Calculated properties

| compound | case | theory | remark | lower limit of log₁₀[r_uptake(H-terminated Ge)/r_uptake(Si3N4)] at 250 °C | lower limit of log₁₀[r_uptake(H-terminated Ge)/r_uptake(Si3N4)] at 400 °C | lower limit of log₁₀[r_uptake(H-terminated Ge)/r_uptake(Si3N4)] at 550 °C | upper limit on the base-10 logarithm of the ratio of precursor uptake rates on hydrogen-passivated germanium versus Si3N4 at 250 °C | upper limit on the base-10 logarithm of the ratio of precursor uptake rates on hydrogen-passivated germanium versus Si3N4 at 400 °C | upper limit on the base-10 logarithm of the ratio of precursor uptake rates on hydrogen-passivated germanium versus Si3N4 at 550 °C |
|---|---|---|---|---|---|---|---|---|---|
| Ge(100)-(2×1), with one H on each dimer atom versus amorphous Si3N4 with 4.3 NH2 and 4.3 NH per nm² | initial uptake of MoF6 with no inhibitor, precursor pressure of 10 Pa | transition-state theory on rev-vdW-DF2//r2SCAN+rVV10 (no better than guessing on published processes) | this method missed its lab check on sticking probabilities; first steps on ideal surfaces, not a film's selectivity; one patch of a glass that a learned potential made; the limits are for a further step that takes 1 s or no time; the slab has a lower form; this approach missed its lab check on selectivity; uptake on H-terminated Ge may be too low | -10.3 | -7.6 | -5.9 | -6.1 | -4.4 | -3.2 |